First-principles data

Formula  Symmetry  System  Method  Remark  Result
triclinic C12H12N2Te2  P-1  pressure: 4 GPa  rVV10  without LO-TO splitting  highest phonon wavenumber at q = 0 (without LO–TO splitting) 3186 cm-1
trigonal Nb2SrBa3O9  P-3m1  +2.4% strain along [11-20], no Poisson relaxation  B3PW91  -  calculated bandgap energy 4.67 eV
rhombohedral In2AuAg3MgCa  R3m  17% unlike-species pairs, R3m ordering  rMS-RPBEl  doubtful: it includes the strain energy of another functional's geometry  enthalpy of formation -0.31 eV per atom
AlHf2NbO8  I-4m2  -0.8% biaxial strain in the (001) plane  SevenNet-l3i5 (machine-learned potential)  -  V/N 12.2 Å3/atom